{"compound": "simple cubic polonium(311) slab", "system": "11.9 Å thick", "method": "r2SCAN+SOC", "work function [eV]": 4.40}
{"compound": "tetragonal Ti3FeIr2(110) slab", "space_group": "No. 123", "system": "8.2 Å thick", "method": "PBEsol", "work function [eV]": 4.43}
{"compound": "monoclinic Ca2ScCu9(100) slab", "space_group": "No. 12", "system": "4.1 Å thick", "method": "r2SCAN", "work function [eV]": 3.27}
{"compound": "YIr2P2", "system": "(100) film, about 8 Å thick (on the ordered crystal's own axes), with Pt for the outermost Ir", "method": "PBEsol", "work function [eV]": 4.41}
{"compound": "ordered PtS0.5Se1.5", "system": "substitutional In on the Pt site (next to 6 Se) in a sheet, substitution level 1/12", "method": "EV93", "remark": "doubtful", "work function [eV]": 5.55}
{"compound": "orthorhombic TiNb2Ge6(001) slab", "space_group": "No. 21", "system": "20.3 Å thick", "method": "HSE06", "work function [eV]": 4.17}
{"compound": "orthorhombic YCuMnTe3", "space_group": "No. 63", "system": "2D sheet, 1-layer-thick film", "method": "r2SCAN+rVV10", "work function [eV]": 4.56}
{"compound": "Ag5Sn", "space_group": "C2/m", "system": "(100) surface, 9.5 Å film", "method": "r2SCAN+SOC", "work function [eV]": 4.48}
{"compound": "rhombohedral MgSc2O(11-20) slab", "space_group": "No. 160", "system": "9.6 Å thick", "method": "r2SCAN", "work function [eV]": 3.22}
{"compound": "PtAuGa2", "system": "(110) surface slab, roughly 9 angstroms thick, using the ordered phase's crystallographic axes, outermost gallium atoms replaced by aluminum", "method": "HSE06", "work function [eV]": 4.10}
{"compound": "In4PAs3", "space_group": "R-3m", "system": "(11-20) surface, 9.9 Å film", "method": "MS0", "work function [eV]": 4.66}
{"compound": "rhombohedral Pd7Ag6(10-11) slab", "space_group": "No. 166", "system": "4.4 Å thick", "method": "HSE06", "work function [eV]": 4.47}
{"compound": "orthorhombic HfCoAl2(001) slab", "space_group": "No. 63", "system": "13.2 Å thick", "method": "LDA", "work function [eV]": 4.15}
{"compound": "monoclinic Hf2RuAu6(100) slab", "space_group": "No. 12", "system": "12.0 Å thick", "method": "PBEsol", "work function [eV]": 4.54}
{"compound": "Sn3CuO4", "system": "substitutional P on the O site (next to 4 Sn) in a sheet, substitution level 1/16", "method": "HISS", "remark": "doubtful", "work function [eV]": 5.28}
{"compound": "hexagonal GdCuIn(10-10) slab", "space_group": "No. 189", "system": "12.8 Å thick", "method": "r2SCAN", "work function [eV]": 3.21}
{"compound": "cubic AuInSn(110) slab", "space_group": "No. 216", "system": "7.0 Å thick", "method": "r2SCAN+SOC", "work function [eV]": 4.38}
{"compound": "cubic ordered Ba0.5Ca0.5Au(110) slab", "space_group": "No. 225", "system": "5.3 Å thick", "method": "LDA", "remark": "doubtful", "work function [eV]": 1.74}
{"compound": "ordered W0.5Mo0.5S2", "system": "substitutional vanadium on the Mo site in a sheet, substitution level 1/6", "method": "r2SCAN", "work function [eV]": 5.95}
{"compound": "Ta4PtNi", "system": "(101) surface slab, ≈8-Å-thick layer", "method": "r2SCAN", "work function [eV]": 4.42}
{"compound": "WPt3Ni", "space_group": "C2/c", "system": "(001) surface, 8.8 Å film", "method": "PBEsol", "work function [eV]": 5.45}
{"compound": "rhombohedral BaMgAuZn(11-20) slab", "space_group": "No. 160", "system": "4.7 Å thick", "method": "PBEsol", "work function [eV]": 2.51}
{"compound": "tetragonal Ta4CoP(101) slab", "space_group": "No. 124", "system": "7.7 Å thick", "method": "HSE06", "work function [eV]": 4.26}
{"compound": "tetragonal Mg5Ni(110) slab", "space_group": "No. 123", "system": "8.8 Å thick", "method": "HSE06", "work function [eV]": 3.66}